formula  system  method  remark  result
Si-alloyed polar Pca2₁ HfO2 with Si on 6.25% of cation sites  (111)-oriented film at +2% biaxial strain, single Hf30Si2O64 special quasirandom structure  r2SCAN+rVV10  the polar phase is strongly distorted  Si effective coordination number 5.0; average bond distance of Si to its bonded neighbors 1.783 Å; Hf effective coordination number 6.3; average bond distance of Hf to its bonded neighbors 2.116 Å; O effective coordination number 3.0; average bond distance of O to its bonded neighbors 2.079 Å
tetragonal (P42/nmc) ZrO2 with Si on 6.25% of the cation sites  clamped to the polar phase's (001) plane at +2% biaxial strain, in its own lowest orientation, one quasi-random Zr30Si2O64 cell  r2SCAN+rVV10  the tetragonal cell is distorted, and is tetragonal only on average  Si effective coordination number 4.0; average bond distance of Si to its bonded neighbors 1.674 Å; Zr effective coordination number 6.1; average bond distance of Zr to its bonded neighbors 2.135 Å; O effective coordination number 2.8; average bond distance of O to its bonded neighbors 2.077 Å
antipolar Pbca phase of Hf0.5Zr0.5O2 with 6.25% Si substitution on the cation sublattice  on a (111) polar-phase template at -1% epitaxial strain, in its own energetically favored orientation, one Hf15Zr15Si2O64 quasirandom configuration  r2SCAN+rVV10  -  Si effective coordination number 4.7; average bond distance of Si to its bonded neighbors 1.762 Å; Hf effective coordination number 6.8; average bond distance of Hf to its bonded neighbors 2.129 Å; Zr effective coordination number 6.7; average bond distance of Zr to its bonded neighbors 2.140 Å